Simulation summary

compound & symmetry & case & theory & remark & result \\
\hline
Rh7Li & Fm-3m & - & HSE12s & - & density of states within about 0.2 eV of the Fermi energy 0.594 states/eV per atom; GH 148.3 GPa; Hill Young's modulus EH 372.6 GPa; elastic stiffness c11 401.8 GPa; elastic stiffness c12 181.5 GPa; elastic stiffness c44 180.9 GPa \\
RuSe2 & P42/mnm & - & WC & doubtful: the average over energy may be far from the value at the Fermi level itself, and can even change the other way & density of states within about 0.2 eV of the Fermi energy 0.508 states/eV per atom \\
Ta2FeCu & P4/mmm & - & PBEsol & - & density of states within about 0.2 eV of the Fermi energy 0.661 states/eV per atom; mean Fermi velocity ⟨vF⟩ 3.007 10⁵ m/s; spin polarization near EF 42.04 %; GH 47.05 GPa; Hill Young's modulus EH 131.8 GPa; elastic stiffness c11 282.7 GPa \\
In & I4/mmm & +3% uniaxial strain along [001], other dimensions held & HSE12 & - & density of states within about 0.2 eV of the Fermi energy 0.363 states/eV per atom; mean Fermi velocity ⟨vF⟩ 18.35 10⁵ m/s \\
ZrTe2 & P6_3mc & +1.2% uniaxial strain along [11-20] & r²SCAN+D3(BJ) & - & density of states within about 0.2 eV of the Fermi energy 0.240 states/eV per atom; E_strained − E_unstrained 0.961 meV per atom; axial stress under uniaxial loading (tensile positive) 0.831 GPa \\
Au5Zn3 & P4/mmm & +1.5% biaxial strain in the (001) plane & r2SCAN & - & density of states within about 0.2 eV of the Fermi energy 0.228 states/eV per atom; E_strained − E_unstrained 1.950 meV per atom; mean in-plane stress (negative in compression) 1.555 GPa \\
TiNb2Sn & P4_2/mmc & - & r2SCAN & - & density of states within about 0.2 eV of the Fermi energy 1.472 states/eV per atom \\
HfZrB2 & P4/mmm & on the lattice of HfZrC2 & r2SCAN & - & density of states within about 0.2 eV of the Fermi energy 0.484 states/eV per atom; mean Fermi velocity ⟨vF⟩ 7.414 10⁵ m/s \\
CaOsN3 & Cmcm & - & LDA & - & density of states within about 0.2 eV of the Fermi energy 0.435 states/eV per atom \\
V2Rh3Pt & Cmmm & - & AM05 & - & density of states within about 0.2 eV of the Fermi energy 0.997 states/eV per atom \\
LuCoAl2 & Cmcm & - & PBEsol & - & density of states within about 0.2 eV of the Fermi energy 0.669 states/eV per atom; GH 54.16 GPa; Hill Young's modulus EH 138.7 GPa; VRH Poisson's ratio 0.281; longitudinal sound speed in the polycrystalline material 4.937 km s⁻¹; polycrystalline shear wave velocity 2.726 km s⁻¹ \\
TiMo2S6 & P-31m & - & r²SCAN+rVV10 & - & density of states within about 0.2 eV of the Fermi energy 0.472 states/eV per atom \\
Ti2HfS4Se2 & Cm & on the lattice of Ti2PtS4Se2 & rev-vdW-DF2 & - & density of states within about 0.2 eV of the Fermi energy 0.200 states/eV per atom \\
HfRu2NiGe2 & P-4m2 & - & MS1 & - & density of states within about 0.2 eV of the Fermi energy 0.378 states/eV per atom \\
Ca2Ir3As4 & P4mm & +1.5% uniaxial strain along [001], other dimensions held & rev-vdW-DF2 & doubtful & density of states within about 0.2 eV of the Fermi energy 0.407 states/eV per atom \\
TiPdSi2 & Pmmm & - & WC & - & density of states within about 0.2 eV of the Fermi energy 0.470 states/eV per atom; mean Fermi velocity ⟨vF⟩ 4.375 10⁵ m/s \\
Rh2Pt5 & C2/m & +2% uniaxial strain along [100], other dimensions held & MS-PBEl & - & density of states within about 0.2 eV of the Fermi energy 1.812 states/eV per atom \\
NbSnPtSe6 & R3 & at 1 GPa & rev-vdW-DF2 & - & density of states within about 0.2 eV of the Fermi energy 0.489 states/eV per atom \\
Pt4Cu3Al & I4/mmm & - & OFR2 & - & density of states within about 0.2 eV of the Fermi energy 0.395 states/eV per atom \\
CdAu5P & P4/mmm & - & LDA & - & density of states within about 0.2 eV of the Fermi energy 0.361 states/eV per atom \\
Co4PtPd2Ni3 & P4mm & at 15 GPa & r2SCAN & - & density of states within about 0.2 eV of the Fermi energy 0.826 states/eV per atom; spin polarization near EF -62.07 %; largest local magnetic moment (spin contribution) 2.050 μ_B \\
In5N2Sb3 & Imm2 & -1.6% uniaxial strain along [010] & MS1 & - & density of states within about 0.2 eV of the Fermi energy 0.231 states/eV per atom \\
Nb4Ni3 & P6/mmm & - & r²SCAN+rVV10 & - & density of states within about 0.2 eV of the Fermi energy 0.955 states/eV per atom \\
MAX-phase Zr2InN & - & +1% uniaxial strain along [0001], other dimensions held & PBEsol & - & density of states within about 0.2 eV of the Fermi energy 0.410 states/eV per atom; E_strained − E_unstrained 1.244 meV per atom; axial stress under uniaxial loading (tensile positive) 2.296 GPa \\
Ag2Se3 & R-3m & - & LDA & - & density of states within about 0.2 eV of the Fermi energy 0.488 states/eV per atom \\
CaMg2Ge2 & I4/mmm & - & r2SCAN & - & density of states within about 0.2 eV of the Fermi energy 0.289 states/eV per atom; GH 31.71 GPa; Hill Young's modulus EH 79.69 GPa; elastic stiffness c11 111.9 GPa; elastic stiffness c12 16.53 GPa; elastic stiffness c13 29.16 GPa \\
Ti3Sn & Pm-3m & +3.38% shear strain between [110] and [001] & MS2 & - & density of states within about 0.2 eV of the Fermi energy 1.297 states/eV per atom; E_strained − E_unstrained 6.819 meV per atom; τ_shear 3.342 GPa \\
TiZr3C3 & R3m & - & r2SCAN & - & density of states within about 0.2 eV of the Fermi energy 0.390 states/eV per atom \\
NiAg4 & Immm & - & r2SCAN & - & density of states within about 0.2 eV of the Fermi energy 0.474 states/eV per atom; GH 29.68 GPa; Hill Young's modulus EH 82.16 GPa; VRH Poisson's ratio 0.384; longitudinal sound speed in the polycrystalline material 3.923 km s⁻¹; polycrystalline shear wave velocity 1.700 km s⁻¹ \\
TiPtS3Te & P3m1 & - & r²SCAN+rVV10 & - & density of states within about 0.2 eV of the Fermi energy 0.359 states/eV per atom \\
CoPt2Al2 & Imm2 & - & mBEEF & - & density of states within about 0.2 eV of the Fermi energy 0.547 states/eV per atom \\
Ta2Fe3Ni4 & C2/m & - & vdW-DF-cx & - & density of states within about 0.2 eV of the Fermi energy 0.987 states/eV per atom; spin polarization near EF -38.84 %; largest local magnetic moment (spin contribution) 2.038 μ_B \\